| compound | system | theory | remark | result |
|---|---|---|---|---|
| SiO₂/4H-SiC (polar faces, model 4) | Si atom (bonded to 4 C at 1.78 to 1.92 Å; 1.8 Å from the defect's centre; 1.4 Å into the 4H-SiC from the interface at the C face (000-1) of 4H-SiC) at a C dangling bond (backed by three Si) (charge -1; 0.9 Å into the 4H-SiC from the interface at the C face (000-1) of 4H-SiC) in a stack | PBEsol ΔSCF on HSE06 geometries | atoms' shifts narrowly missed their lab check; one small model of the interface; the frozen core made Si's shifts 12% too large in test molecules | ΔBE(Si 2p) vs. the interior average of defect-free 4H-SiC -1.03 eV; Si 2p core-level shift in the initial-state approximation, relative to the average for atoms inside the 4H-SiC in the absence of the defect -1.13 eV; screening contribution to the Si 2p binding-energy shift, referenced to the average peak position inside the 4H-SiC without the defect 0.10 eV |
| amorphous Si₃N₄ film surface with NH₂ and NH site densities of 4.3 and 4.3 nm⁻², respectively | reaction N-H* + SiMe3(NMe2) → N-SiMe3* + HNMe2 (SiMe3(NMe2) = (dimethylamino)trimethylsilane), 1.16 nm² cell, gas at 10 Pa | transition-state theory on HSE06-D3(BJ)//r2SCAN+rVV10 | r2SCAN+rVV10 missed its lab check on sticking probabilities; its edge-sharing tetrahedra may be unusually reactive; one patch of a glass that a learned potential made; the slab has a lower form | base-10 logarithm of the per-site net rate in s⁻¹ at 150 °C, assuming no competing reactions -10.2; base-10 logarithm of the per-site net rate in s⁻¹ at 250 °C, assuming no competing reactions -8.7; base-10 logarithm of the per-site net rate in s⁻¹ at 350 °C, assuming no competing reactions -7.6; base-10 logarithm of the per-site net rate in s⁻¹ at 450 °C, assuming no competing reactions -6.8 |
| gas-phase dissociative ionization e⁻ + PhNHMe → Ph⁺ + NHMe + 2 e⁻ | parent molecule: N-methylaniline | PBE0-D3(BJ)//ωB97X-D3(BJ) | - | thermodynamic energy threshold E_thr at 0 K 12.46 eV |
| diamond cubic Si | substitutional silver atom, charge 0, spin 1/2, about Cs symmetry, nucleus: Si with 4 Si at 2.35 to 2.37 Å, 2.35 Å from the atom with the most spin, mean of 2 alike | DFT-HSE06 | not the lowest state that a search found; not HSE06's ground state; may be spin-contaminated; sensitive to the k-mesh; rough, as it's sensitive to the k-mesh; the isotropic part lacks core polarization | ²⁹Si HFC Axx (principal value of smallest magnitude) 14.4 MHz; ²⁹Si hyperfine parameter A2 (principal values ordered by magnitude) 15.6 MHz; ²⁹Si principal hyperfine coupling constant of largest magnitude 24.4 MHz |